Simulation summary

Si-substituted InGaZnO₄ (R3m, 11.1% of the In sublattice, 1.4×10²¹ cm⁻³) (crystal with separate Ga and Zn layers, neutral dopants in a periodic supercell, undoped r2SCAN lattice parameters, without SOC) was studied in LAK on r2SCAN geometries (remark: not checked against measurements), where its Fermi level above the conduction band edge equals 1.300 eV. An O atom (neighbours Zn at 1.88 Å (which has 4 O), Zn at 1.95 Å (4 O), In at 2.12 Å (5 O)) in a-In–Ga–Zn–O with cation ratio In:Ga:Zn = 1:3:2 (pristine, quenched model 2, 1 eV broadening, energies calibrated against the measured ZnO peak) was studied in r2SCAN with a full core hole (remark: such values missed their lab check; a learned potential made the glass), where its peak energy of the O K-edge absorption (5th of 5 peaks) equals 545.2 eV. substitutional W at a top-layer Sc site of the Sc-terminated ScSi(010) surface (axes c < a < b) was studied in RPBE on rescaled rev-vdW-DF2 geometries (remark: the same calculation in rev-vdW-DF2 missed its lab check on pure metals; reference state: run without spin, though it may be magnetic), where its segregation energy (from the like site 4.8 Å deep, negative if this site is favored) equals 0.41 eV. gaseous ZrCl⁺ (triplet, cation of: zirconium monochloride) was studied in ωB97X-D3(BJ), where its Zr-Cl distance equals 2.234 Å. Within scalar-relativistic r2SCAN, an isolated pair of neutral Kr and Lu atoms (lowest electronic state found) is found to have a highest occupied orbital energy (2.4 Å apart) of -2.33 eV, a highest occupied orbital energy (2.6 Å apart) of -2.32 eV, a highest occupied orbital energy (2.8 Å apart) of -2.40 eV, a highest occupied orbital energy (3 Å apart) of -2.46 eV, a highest occupied orbital energy (3.25 Å apart) of -2.51 eV and a highest occupied orbital energy (3.5 Å apart) of -2.54 eV. OH⁻-induced B–F cleavage of the [B(OH)F₂-F]⁻ anion in water (dissociative route in 1 M etchant with 3 extra explicit solvent waters) was studied in DLPNO-CCSD(T)/CBS//B3LYP-D4 plus ωB97M-V/SMD solvation (remark: this method missed its lab check; continuum solvation is poor at so high a charge), where its Gibbs energy of the reactant complex relative to the separated reactants (25 °C) equals 34.8 kJ/mol, its Gibbs energy of the first transition state relative to the separated reactants (B-F breaks, 25 °C) equals 87.4 kJ/mol, its Gibbs energy of the intermediate relative to the separated reactants (with the bond broken and nothing in its place, 25 °C) equals 66.3 kJ/mol, its Gibbs energy of the second transition state relative to the separated reactants (B-O forms, 25 °C) equals 91.3 kJ/mol and its Gibbs energy of the product complex relative to the separated reactants (25 °C) equals -4.8 kJ/mol. substitutional N on the O site in amorphous In-Ga-O (In:Ga = 1:1) (charge +1, as N bonded to an O, with O bonded to Ga at 1.95 Å, In at 2.35 Å, and N bonded to Ga at 1.90 Å, In at 2.09 Å, Ga at 2.22 Å) was studied in r²SCAN (remark: a learned potential made the glass), where its O-N bond length equals 1.519 Å, its highest harmonic wavenumber of the defect's atoms, with the host held equals 779 cm-1, its Bader charge of that O equals -0.90 e and its Bader charge of that N equals -0.89 e. A surface O atom (bonded to 3 Mo, and to Ta of the adsorbate; 0.1 Å above the adsorbate-free surface's top heavy atom; one of 2 alike) beside reacted TaCl5 (split into Cl4Ta (on Mo and O) and Cl (on Mo)) on Mo(110), with half a layer of O in threefold hollows (2×1) (coverage 0.89 per nm²) was studied in r2SCAN on r2SCAN+rVV10 geometries (remark: other products may be lower), where its Bader charge of O (ground state) equals -1.18 e, its Bader charge of O (with the core hole, counting its charge) equals -0.80 e and its range of the initial-state O 1s shifts over the like atoms (highest less lowest) equals 0.15 eV.